Simulation summary

Formula & Space group & Method & Principal component of the electric field gradient at the barium site [×10²¹ V/m²] & Asymmetry parameter η of the Ba EFG tensor & Ba NQCC (absolute value) [MHz] & Highest-frequency Ba NQR line [MHz] & Principal component of the electric field gradient at the cobalt site [×10²¹ V/m²] & Asymmetry parameter η of the Co EFG tensor \\
\hline
BaCo4B4 & P42/n & DFT (r2SCAN) & 26.2 & 0.00 & 150 & 74.9 & -1.89 & 0.75 \\